DFT results

Within SevenNet-0 (machine-learned potential), tetragonal Ca$_2$TiRuO$_6$ (P4/mmm) is found to have a compression modulus of 177 GPa.

Within PBE, SrPbF4 (R-3m) is found to have a lattice parameter along the a axis of 4.197 angstrom, a lattice parameter c of 20.51 angstrom, a ρ of 5.903 g cm⁻³, an avg. NN distance r$_{NN}$ of 2.549 angstrom, a minimum first-shell distance around Sr of 2.532 angstrom and a d$_{max}$ from Sr to its first coordination shell of 2.558 angstrom.

L12 YIn$_3$ was studied in vdW-DF-cx, where its electronic DOS in a window of about ±0.2 eV centered on the Fermi energy equals 0.470 states/eV per atom.

Within GFN1-xTB (tight binding), monoclinic SnGeSi (C2/m) (ε$_{biax}$ = +1% in the (001) plane) is found to have a cell volume per atom of 26.0 Å³/atom.